At the LDA level, H2Li2OSe (Pm) shows an atomic volume of 11 Å3/atom.

At the r2SCAN level, Ba5Fe2O10Sb (I4/mmm) shows a magnetization M of 0.0 Bohr magnetons per atom.

According to PBEsol, CGeSi (Imm2) (biaxially strained by +1% in the (001) plane) has a d_max from C to its first coordination shell of 2.046 Å and a perpendicular strain ε⊥ along the (001) normal of -0.843 %.

At the HSE06@PBE level, BeSTeZn (Cm) (under biaxial strain of +1.6% in the (001) plane, other dimensions fixed) shows a calculated lowest direct bandgap of 2.627 eV.

According to MACE-MPA-0 (machine-learned potential), CoLaS3 (R3m) (at 4.5 GPa) has an atomic volume of 17 Å3/atom.

At the PBEsol level, ClFLi2 (P4/mmm) shows a calculated E_gap of 6.4 eV.

According to PBEsol, HfO8TiZr2 (I-42m) has a calculated lowest direct bandgap of 3.611 eV.

At the PBEsol level, a sheet of LaOCl (lanthanum oxide chloride) shows an EA of 2.9 eV.

At the PBE0@PBE level, ordered Ge0.25Si0.75O2 (P3) (biaxially strained by -1.5% in the (0001) plane) shows a calculated E_gap of 7.5 eV.

According to PBE, Co2Cu3Ir2Ni (P1) has a length of lattice vector a of 4.504 Å, a b-axis lattice constant of 5.208 Å, a c-axis lattice parameter of 8.590 Å, a calculated density of 12.58 g cm⁻³, an average nearest-neighbor distance of 2.507 Å and a shortest center-to-vertex distance in the Co coordination polyhedron of 2.448 Å.

At the PBEsol level, LiCuMn4S8 (F-43m) (on the lattice of LiCuTi4S8) shows a largest atomic spin magnetic moment of 2.454 Bohr magnetons.

According to r2SCAN, perovskite KMgF3 (Pm-3m) has an average electron effective mass of 0.52 m₀.